DFT results

ordered Ga$_{0.2}$Al$_{0.8}$Sb [Imm2, orthorhombic], temperature: 300, mass of: Ga, mass: 27.0 by Boltzmann equation in the hybrid HSE06, with Ga's mass set to 27 => coherence fraction κ$_C$/κ$_L$ at 300 K (HSE06 phonon BTE, one element's mass changed) 0.69 %, relative contribution of four-phonon processes to the scattering of heat-carrying modes at 300 K, from the HSE06 Boltzmann transport equation with the atomic mass of one element modified 21.6 %, phonon mean free path at 50% cumulative lattice thermal conductivity at 300 K (BTE, HSE06, one element's mass changed) 329.0 nm, a-axis lattice thermal conductivity at 300 K (BTE, HSE06, atomic mass of one element modified) 54.07 W/mK, κ$_{ph}$,b (300 K, HSE06 BTE, modified mass for one atomic species) 42.19 W/mK, κ$_{ph}$ parallel to c at 300 K from the Peierls–Boltzmann equation at the HSE06 level, with one element assigned a different mass 50.97 W/mK
Al$_2$O$_3$ [Pbcn, orthorhombic] by HSE => magnetization M 0.0 μB/atom
ordered Mg$_{0.75}$Zn$_{0.25}$Se [P$\bar{4}$3m, cubic], temperature: 900, bands: hse06, doping: 19 by r2SCAN's bands fitted to HSE06's (with spin-orbit coupling) => band gap (+) or band overlap (−) of the band structure used, in HSE06 with SOC 3.11 eV
GeTe [Pnma, orthorhombic] by r2SCAN+rVV10 => ρ 5.87 g/cm³, energy above the convex hull of competing phases 57 meV/atom, cohesive energy per atom 3.29 eV atom⁻¹; vs lab value: GeTe (R3m): density = 6.14 g/cm³, cohesive energy = 589 kJ/mol (heats of formation)
CaGa$_2$P$_2$(20$\bar{2}$1) slab [P6$_3$/mmc, hexagonal] by r2SCAN+rVV10 (remark: may be polar) => specific surface energy 1.1 J m-2
BGdO$_3$ [C2/c, monoclinic] by HSE06, on the structure from r2SCAN, of the electrons alone, at long wavelengths => Δn (HSE06) 0.015, n (HSE06) 1.822; vs lab value: BGdO3 (phase not stated): refractive index = 1.822 (at 589 nm, middle principal value)
kesterite-type Cu$_2$GeS$_4$Zn, temperature: 600, bands: hse06, carriers: electrons, doping: 19 by perturbation theory (r2SCAN) => electronic contribution to the dielectric constant as entered in AMSET 8.2
T′-CuLa$_2$O$_4$ [I4/mmm, tetragonal] by r²SCAN => computed electronic band gap 0.0 eV
CuZn2GaS4 [I-42m] by DD-r2SCANH with spin-orbit coupling => computed electronic band gap 3.0 eV
Al$_2$Ir$_3$Ti [P4/mmm, tetragonal] by r2SCAN, for the best-conducting or the mean polarisation (remark: above a zero of ε1 at 1.20 eV that is too damped to count) => lowest plasmon energy ħω_p (highest-conductivity or averaged polarization) 7.57 eV
Mg2In2SeS4 [P-3m1] by vdW-DF3-opt2 => formation energy per atom -1.0 eV atom⁻¹
BiScTe3 [R3m] by r2SCAN+rVV10 => lattice thermal conductivity along the c axis at 300 K (BTE, r2SCAN) 0.97 W/mK, MFP below which phonons contribute 50% of κ$_{lat}$ at 300 K (r²SCAN, BTE) 36.4 nm, proportion of heat-carrying phonon scattering due to four-phonon interactions in an r2SCAN BTE calculation at 300 K 7.6 %
Rh$_3$Te$_4$ [C2/m, monoclinic] by r2SCAN+rVV10 => ρ 8.89 g/cm³, energy above the convex hull of competing phases 3 meV/atom, cohesive energy per atom 4.36 eV atom⁻¹, D(E$_F$) 0.41 per eV per atom
Ni$_4$P$_2$Zr [P4$_2$/mnm, tetragonal] by r²SCAN => volume 12 A^3/atom
Co$_2$FeO$_4$(103) slab [Imma, orthorhombic] by r²SCAN (remark: may be polar) => specific surface energy 1.4 J m-2
Pt$_2$Sb$_3$Tl [Pm, monoclinic] by r²SCAN => shear modulus G 32 GPa, Young's modulus E 87 GPa